monoclinic NiRu$_{2}$Ir$_{3}$ [C2/m, monoclinic] | r2SCAN meta-GGA | density of states at the Fermi energy including spin-orbit interaction 0.88 per eV per atom | spin-orbit-corrected cohesive energy E$_{coh}$ 5.99 eV per atom
MoSI [F-43m] | r2SCAN meta-GGA | 4d orbital population per Mo atom (occupied states) 5.2 | Mo 4d-band center vs. VBM (occupied states) -2.59 eV | 3p orbital population per S atom (occupied states) 4.3 | S 3p-band center vs. VBM (occupied states) -3.80 eV | 5p orbital population per I atom (occupied states) 5.1 | I 5p-band center vs. VBM (occupied states) -3.18 eV
monoclinic ordered OsAs$_{0.5}$P$_{1.5}$ [Pm, monoclinic] | r2SCAN shifted to the HSE06 gap | theoretical absorption onset relative to the band gap 0.43 eV | energy at which direct absorption first reaches 10 per micrometre 2.18 eV | direct-transition absorption coefficient α(589 nm) 7.9 per μm | ideal solar cell efficiency η (thickness L = 0.5 μm, direct absorption) 19.6 %
orthorhombic Y$_{5}$Pd$_{2}$In$_{4}$ [Pbam, orthorhombic] | r2SCAN meta-GGA | average atomic basin volume of yttrium from Bader analysis 17.2 Å3 | average atomic basin volume of palladium from Bader analysis 26.5 Å3 | average atomic basin volume of indium from Bader analysis 32.3 Å3
tetragonal Ag$_{2}$SbO$_{4}$ [P4$_{1}$22, tetragonal] | r2SCAN meta-GGA | total magnetic moment per atom 0.00 Bohr magnetons per atom
orthorhombic AcPS [Pnma, orthorhombic] | r2SCAN+rVV10 | 6d orbital population per Ac atom (occupied states) 1.9 | 5f orbital population per Ac atom (occupied states) 0.5 | Ac 5f-band center vs. VBM (occupied states) -3.01 eV | 3p orbital population per P atom (occupied states) 3.5 | 3p orbital population per S atom (occupied states) 4.6 | S 3p-band center vs. VBM (occupied states) -2.76 eV
tetragonal Zr$_{7}$Zn [P4/mmm, tetragonal] | r2SCAN meta-GGA | V$_{zz}$ at the Zn nucleus 1.86 ×10²¹ V/m² | (V$_{xx}$ − V$_{yy}$)/V$_{zz}$ at the Zn site 0.00 | Zn NQCC (absolute value) 5.48 MHz | highest nuclear quadrupole resonance frequency of zinc 1.64 MHz
monoclinic La$_{4}$RhGe [C2/c, monoclinic] | r2SCAN meta-GGA | La 5d PDOS at E$_{F}$ (states/eV/La atom) 0.74 | La 4f PDOS at E$_{F}$ (states/eV/La atom) 0.081 | Rh 4d PDOS at E$_{F}$ (states/eV/Rh atom) 0.21 | Ge 4s PDOS at E$_{F}$ (states/eV/Ge atom) 0.028 | Ge 4p PDOS at E$_{F}$ (states/eV/Ge atom) 0.25
rhombohedral Sc$_{4}$Ni$_{3}$Au [R$\bar{3}$m, rhombohedral] | r2SCAN meta-GGA | V/N 16.6 Å^3/atom
orthorhombic Pd$_{6}$Cu$_{5}$Te [Immm, orthorhombic] | r2SCAN meta-GGA | Pd 4d PDOS at E$_{F}$ (states/eV/Pd atom) 0.25 | Cu 3d PDOS at E$_{F}$ (states/eV/Cu atom) 0.14 | Te 5s PDOS at E$_{F}$ (states/eV/Te atom) 0.069 | Te 5p PDOS at E$_{F}$ (states/eV/Te atom) 0.55
triclinic ICl$_{3}$ (iodine trichloride) [P$\bar{1}$, triclinic] | r2SCAN+rVV10 shifted to the HSE06 gap | theoretical absorption onset relative to the band gap 0.60 eV | energy at which direct absorption first reaches 10 per micrometre 3.74 eV | direct-transition absorption coefficient α(589 nm) 0.00 per μm | ideal solar cell efficiency η (thickness L = 0.5 μm, direct absorption) 3.9 %
orthorhombic NaGdGeO$_{4}$ [Pnma, orthorhombic] | r2SCAN meta-GGA | V/N 14.2 Å^3/atom
monoclinic Sc$_{6}$As$_{5}$Te [C2/m, monoclinic] | r2SCAN meta-GGA | centre of gravity of the occupied Te 5s states with respect to the Fermi energy -12.45 eV | 5p orbital population per Te atom (occupied states) 4.6 | centre of gravity of the occupied Te 5p states with respect to the Fermi energy -4.06 eV
cubic Fe$_{7}$Zn [Fm$\bar{3}$m, cubic] | r2SCAN meta-GGA | average atomic basin volume of iron from Bader analysis 12.1 Å3 | average atomic basin volume of zinc from Bader analysis 12.2 Å3
monoclinic Sr$_{2}$MgCu$_{6}$Zn [C2/m, monoclinic] | r2SCAN meta-GGA | Mg NQCC (absolute value) 14.1 MHz | highest nuclear quadrupole resonance frequency of magnesium 4.22 MHz | V$_{zz}$ at the Zn nucleus -7.53 ×10²¹ V/m² | (V$_{xx}$ − V$_{yy}$)/V$_{zz}$ at the Zn site 0.04 | Zn NQCC (absolute value) 22.2 MHz | highest nuclear quadrupole resonance frequency of zinc 6.66 MHz
RbNa3Au2Sb2 [Pm] | r2SCAN+rVV10 | effective hole mass along a direction tilted 2° from the c axis 0.80 mₑ | m$_{h}$* (∥ b) 0.88 mₑ | hole effective mass at 2° from the normal to the bc plane 3.8 mₑ